DFT results

C-type Sc₂O₃, Zr_Sc-Zr_Sc complex, charge -2, on the Sc site with 6 O at 2.08 to 2.16 Å, atom: Sc with 6 O at 2.11 to 2.23 Å, 3.3 Å from the defect
functional: r²SCAN
Bader charge of Sc (ground state): 1.90 e

OsAl [Pm-3m], Sc migration by the vacancy mechanism, on Al's site, paired with a vacancy of Al
functional: r²SCAN
remark: in the lowest pair an atom of Os has filled the Al vacancy and left its own site empty
Bader charge of Sc (in the lowest state): 1.54 e
magnetic moment of Sc (in the lowest state): 0 μB
relaxation volume (in the lowest state): 4.8 Å³
shortest Sc-Os distance (in the lowest state): 2.67 Å
shortest Sc-Al distance (in the lowest state): 2.92 Å

one Sc atom on free-standing monolayer 1H-WSe2 with two neighbouring empty Se columns, where it lands
functional: r²SCAN+rVV10
Bader charge of Sc: 1.46 e
Hirshfeld moment of Sc: 0.06 μB
net spin moment: 1 μB
shortest Sc-W distance: 2.69 Å
shortest Sc-Se distance: 2.70 Å

w-AlN, Sc_Al-Hᵢ complex, charge -1, atom: Sc with 1 H at 1.83 Å and 4 N at 2.07 to 2.12 Å, part of the defect
functional: r²SCAN
Bader charge of Sc (ground state): 1.83 e

NiSi₂ [Fm3̄m, #225], Sc_Ni
functional: r²SCAN
Bader charge of Sc: 1.30 e
magnetic moment of Sc: 0 μB
relaxation volume: 21.8 Å³
shortest Sc-Si distance: 2.56 Å

one Sc adatom on free-standing monolayer 1T-PtSe₂ with one Pt vacancy, adsorbed from below
functional: r²SCAN+rVV10
remark: the atom pulls one of the sheet's from its place
Bader charge of Sc: 1.62 e
Hirshfeld moment of Sc: 0.05 μB
net spin moment: 1 μB
shortest Sc-Pt distance: 2.46 Å
shortest Sc-Se distance: 2.71 Å